Computed values

When InGaSe2 [#186] (biaxial ε_∥ = -0.5%, (0001) plane) is calculated with PBE+D3(BJ), the lattice constant a is 3.870 Å, the lattice constant c is 16.43 Å, the density is 5.337 g/cm³, the mean distance to the nearest neighbour is 2.565 Å, the shortest distance from Ga to its first shell of neighbours is 2.511 Å and the longest distance from Ga to its first shell of neighbours is 2.615 Å.
We ran BLYP on Pb3MgNb2O9 [#164] and found that its lowest optical phonon at the zone centre (negative if imaginary) is -96.68 cm⁻¹.